DFT results

hexagonal Ta2NiAl3 [P6_3/mmc] / SOGGA / calculated band gap: 0.0 eV
FePdNi2B2 [Fmm2] / HSE06 (remark: not the ground state) / calculated band gap: 0.0 eV
Ca2ZnNi2 [Immm] / OFR2 / V/N: 19 Å3/atom
orthorhombic InGa2Al2N5 [Imm2] / PET-OMAD-S (machine-learned potential) / elastic Debye temperature θ_D: 599.8 K